DFT results

crystal & space group & case & method & defect formation energy [eV] \\
\hline
RuIr3 & #123 & neutral Vac_Ru, 32-atom cell, Ir-rich growth conditions & r2SCAN meta-GGA & 2.28 \\